First-principles data

## Ag3AuF6 (silver gold fluoride) (P21/c)
HSE06 results
calculated energy band gap: 2.15 eV

## BaCr2AsO10 (P-1)
HSE06 results
calculated energy band gap: 4.08 eV

## Na5MoO5 (C2/m)
HSE06 results
calculated energy band gap: 1.95 eV

## Tl2ZrSeS2 (P21/m)
HSE06 results
calculated energy band gap: 1.19 eV

## C11H18Cl2N4OPdS (P-1)
HSE06 results
calculated energy band gap: 4.66 eV

## Ta3VSe6 (tantalum vanadium selenide) (P6322)
r²SCAN results
calculated energy band gap: 0.00 eV

## intermetallic Mg2ZnAl (Cm)
r²SCAN results
calculated energy band gap: 0.00 eV

## Nb3W2Mo (Imma)
r²SCAN results
calculated energy band gap: 0.00 eV

## K2ZnSnF6 (potassium zinc tin fluoride) (R-3)
HSE06 results
calculated energy band gap: 4.37 eV

## Y4IrTeSe2 (P2/m)
r2SCAN+rVV10 results
calculated energy band gap: 0.00 eV

## Ca3WO5Cl2 (Pnma)
HSE06 results
calculated energy band gap: 5.04 eV

## Ba3Sc2AmO9 (barium scandium americium oxide) (P-3m1)
r²SCAN results
calculated energy band gap: 0.36 eV

## Cs2CeYSe4 (cesium cerium yttrium selenide) (P-3m1)
HSE06 results
calculated energy band gap: 2.74 eV

## ordered HgSe0.75S0.25 (Pmn21)
HSE06 results
calculated energy band gap: 0.00 eV

## K2InCl5·H2O (Pnma)
r²SCAN results
calculated energy band gap: 4.26 eV

## Al2SnO4 (aluminum tin oxide) (Ama2)
HSE06 results
calculated energy band gap: 4.68 eV

## AcBeThN3 (P21/m)
HSE06 results
calculated energy band gap: 1.45 eV

## PtRh5S8 (platinum rhodium sulfide) (F-43m)
r²SCAN results
calculated energy band gap: 0.00 eV

## NaSr2YSe4 (sodium strontium yttrium selenide) (P2/m)
HSE06 results
calculated energy band gap: 2.16 eV

## KMn(CO3)F (P-6c2)
GW (G0W0@r2SCAN) results
calculated energy band gap: 6.04 eV

## LaGeSe3 (P21/c)
HSE06 results
calculated energy band gap: 2.26 eV

## Ca3(BO3)2 (Pnnm)
r²SCAN results
calculated energy band gap: 5.05 eV

## ordered CdTe0.5S0.5 (P3m1)
HSE06 results
calculated energy band gap: 0.89 eV

## NaLa5S8 (sodium lanthanum sulfide) (I-4)
HSE06 results
calculated energy band gap: 2.84 eV

## Li2MnIrO6 (lithium manganese iridium oxide) (C2)
HSE06 results
calculated energy band gap: 1.84 eV

## Eu2Ti2O7 (Fd-3m)
r²SCAN results
calculated energy band gap: 0.44 eV

## intermetallic YAgGa6 (P4/mmm)
r²SCAN results
calculated energy band gap: 0.00 eV

## Ra2PbSe3 (radium lead selenide) (Immm)
r2SCAN+rVV10 results
calculated energy band gap: 2.19 eV

## ordered Mg0.75Hg0.25Te (P-43m)
HSE06 results
calculated energy band gap: 1.99 eV

## C18H16N2S2 (P21/c)
HSE06 results
calculated energy band gap: 4.19 eV

## intermetallic V5WAl2 (P-4m2)
r²SCAN results
calculated energy band gap: 0.00 eV

## C18H26N2O14S2 (P-1)
r2SCAN+rVV10 results
calculated energy band gap: 3.30 eV